Simulation summary

r2SCAN, of the electrons alone, at long wavelengths run on InGeSiP [Pmc21] finished: double refraction = 0.074, refractive index = 3.442
HSE06 run on Be3P2Se2 [No. 141] finished: theoretical minimum direct band gap = 0.95 eV
AMSET without the carriers' screening of phonons (r2SCAN's bands fitted to HSE06's, with spin-orbit coupling) run on CuSbTeSe [Pnma], temperature: 600, bands: hse06, carriers: electrons, doping: 19 finished: electron mobility at 600 K (AMSET) = 44 cm²/(V s), AMSET electron mobility along the second-best axis at 600 K = 36 cm²/(V s), relative contribution of polar optical phonons to electron scattering in the pure crystal at 600 K = 93 %, intrinsic electron–polar-phonon scattering rate at 600 K = 75.5 per ps, μ_e (n = 10¹⁹ cm⁻³, 600 K, AMSET) = 40 cm²/(V s), AMSET n-type conductivity at 600 K for n = 10¹⁹ cm⁻³ = 64 S/cm
r2SCAN+rVV10 run on Sr4Ga8Ge15 [No. 146] finished: heat of formation = -0.3 eV per atom
r2SCAN+rVV10, from the Fermi surface run on KSr2As [No. 166] finished: average plasma frequency = 2.62 eV
r2SCANh run on Ge7Si [No. 215] finished: total magnetic moment per atom = 0.0 μB per atom
r2SCAN+rVV10 run on Sr2HfTe4 [No. 55] finished: total magnetic moment per atom = 0.0 μB per atom
r²SCAN run on LiAl5S8 [P-4] finished: ρ = 2.27 g/cm3, ΔE vs. competing phases = 25 meV atom⁻¹, E_coh = 4.37 eV per atom; vs measured: Li0.5Al2.5S4 (alloy, spinel, Fd-3m): density 2.65 g/cm³ (X-ray density)
HSE06 run on KTiO(NO3)3 [No. 4] finished: theoretical minimum direct band gap = 4.22 eV
Ziman's formula (on r2SCAN's electron-phonon coupling, with PBEsol's spin-orbit correction) run on ζ-Ta4C3 [R-3m], spin-orbit: if heavy finished: phonon-limited TCR at room temperature (r2SCAN, including any SOC correction) = 0.418 % per K
r²SCAN run on KNa5AlAs3 [No. 14] finished: atomic volume = 25 Å³ per atom
r²SCAN run on Rb2HgZn2GeTe6 [No. 15] finished: total magnetic moment per atom = 0.0 μB per atom
r2SCAN, intrinsic part, bands filled at 300 K run on ScRe2C2 [No. 166] finished: r2SCAN spin Hall conductivity with spin polarization parallel to the spin current = 230 ħ/e S/cm, spin Hall conductivity (r2SCAN) = -273 ħ/e S/cm
r²SCAN run on Fe3NiPbSb12 [No. 148] finished: total magnetic moment per atom = 0.0 μB per atom
HSE06 run on Al4As2S3 [Cmc21] finished: theoretical bandgap energy = 3.6 eV
an optimally tuned hybrid (PBE-based, with a spin-orbit correction) run on In2TiSe5 [No. 2] finished: theoretical difference between the minimum direct gap and the fundamental gap with the optimally tuned hybrid functional = 0.04 eV
r²SCAN run on Ca2CuNiN2 [P42/mnm] finished: ρ = 4.28 g/cm3, ΔE vs. competing phases = 24 meV atom⁻¹, E_coh = 4.40 eV per atom, DOS(E_F) = 0.29 per eV per atom
HSE06 run on MgZnSc3SbS8 [No. 160] finished: theoretical bandgap energy = 1.1 eV
r²SCAN run on CsSr2LaNi8P8 [P4/nmm] finished: plasma frequency for light polarized along a = 5.05 eV, plasma frequency for light polarized along b = 5.05 eV, plasma frequency ω_p along c = 0.27 eV, intermediate-to-minimum plasma frequency ratio = 16.8
r²SCAN run on SrLa2O4 [No. 122] finished: atomic volume = 15 Å³ per atom
r2SCAN+U run on MgVSiO4 [No. 91] finished: total magnetic moment per atom = 0.0 μB per atom
r²SCAN run on orthorhombic BeSiN2 [Pna21] finished: clamped-ion permittivity ε_∞ computed with the r2SCAN functional = 4.27
r²SCAN run on Mg3N2 [No. 160] finished: ρ = 2.67 g/cm3, ΔE vs. competing phases = 101 meV atom⁻¹, E_coh = 3.76 eV per atom; vs measured: Mg3N2 (Ia-3): cohesive energy 439.58 kcal/mol (0 K); Mg3N2 (cubic, Ia-3): density 2.71 g/cm³ (298 K)
HSE06 run on CuHg2InTe4 [No. 121] finished: theoretical minimum direct band gap = 0.48 eV, ρ = 6.89 g/cm3, ΔE vs. competing phases = 3 meV atom⁻¹